DFT-r2SCAN gives the (010) surface of SrIr (Cmcm) a work function φ of 2.44 eV.
r2SCAN+rVV10 gives Pd$_4$Zr$_3$(02-21) surface (R-3) a work function φ of 3.75 eV.
DFT-r2SCAN predicts that the (20-21) surface of LaNi2Rh3 (P6/mmm) (no spin) has a work function φ of 3.92 eV.
DFT-PBEsol gives WC-type VN(11-22) surface (P-6m2) a work function φ of 3.38 eV. Experimentally, VN (Fm-3m) has a work function of 2.75 eV (thermionic emission).